DFT results

Sn2GeSeTe2 in P3m1, P substituting for Te (next to 3 Ge and 3 Sn), 1 in 8 / SevenNet-l3i5 (machine-learned potential) / substitutional energy 0.5 eV
PtSeTe in No. 156 / GGA-PBEsol (remark: doubtful: it relaxed to a cell whose proportions differ from the given one's by over 8%) / N(E) within ~0.4 eV of EF 0.328 states/eV per atom
copper aluminate spinel / vdW-DF-cx (remark: doubtful) / N(E) within ~0.4 eV of EF 0.463 states/eV per atom / spin polarization ratio near the Fermi energy -67.19 %
ordered Mg₀.₇₅Zn₀.₂₅F₂ in No. 71 / GGA-PBEsol / G_VRH 46.61 GPa / VRH Young's modulus 121.6 GPa / frequency of the highest optical mode at Γ in the computed cell 513.2 cm-1 / MgF₂–ZnF₂ mixing energy (P42/mnm endmembers as reference) 1.327 meV per atom / polycrystalline Poisson's ratio ν (Hill average) 0.305 / polycrystalline longitudinal elastic wave velocity vl 6.770 km s⁻¹
hafnium monocarbide in No. 186, N_C (site 1 of 2), 25% N / GGA-PBEsol (remark: doubtful) / total spin moment per cell 0.034 Bohr magnetons / largest on-site spin moment 0.004 Bohr magnetons
ordered Cd₀.₅Hg₀.₅S in No. 156 / GGA-PBEsol / average volume per atom 25 Å³ per atom
Si3C2Ge in Imm2, (100) surface, 8.0 Å film / GGA-PBEsol / ionisation energy 5.2 eV
Ag₃Sn, film, in (100) orientation,, about 7 Å thick / GGA-PBEsol / E_vac − EF 4.5 eV
(110)-oriented IrRu surface in No. 123, 9.5 Å film / GGA-PBEsol / N(E) within ~0.2 eV of EF 1.191 states/eV per atom
(11-20)-oriented ordered Hg₀.₅Zn₀.₅S surface in No. 156, 3.9 Å film / HSE06@PBE / E_vac − E_CBM 3.6 eV
(001)-oriented ordered Si₀.₅Sn₀.₅ surface in No. 51, 12.2 Å film, hydrogen-capped / HSE06 / calculated bandgap 1.0 eV
YAl2 in Fd-3m, Pb substituting for Al, 1 in 16 / GGA-PBE / unit cell dimension a 7.934 Å / average nearest-neighbor distance at the 6-coordinate dopant site 2.937 Å / change in average atomic volume 2.275 %